PBE+D3(BJ) run on trigonal WSSe (No. 156) finished: formation enthalpy = -0.8 eV per atom